First-principles data

We ran MS2 on neutral V(Ca) in CaZn2AlSi (I-4m2, #119) (25-atom supercell) and found that its mean density of states in a window of roughly ±0.4 eV centred on EF is 0.274 states/eV per atom.
We ran WC on the (110) surface of HgZnSSe (P2221) (8.1 Å film) and found that its VBM depth below vacuum is 5.7 eV.
When Cu2InAlSe4 (Fmm2) is calculated with r2SCAN, the mh* (harmonic average over directions) is 0.255 m₀.
We ran MACE-MPA-0 (machine-learned potential) on a neutral O vacancy (site 6 of 8) in Mg3Cd2Zn3O8 (P3m1) (64-atom cell, from the pure elements) and found that its energy of formation is 4.3 eV.